First-principles data

Compound & Method & Remark & Energy barrier for migration along [1-10] of the pair formed by Ru on an Ir site and an Ir vacancy [eV] & Energy barrier for migration along [33-2] of the pair formed by Ru on an Ir site and an Ir vacancy [eV] \\
\hline
Ru diffusion along the Σ11 (113)[1-10] symmetric tilt grain boundary in fcc Ir & r²SCAN & this method missed its lab check & 1.28 & 2.56 \\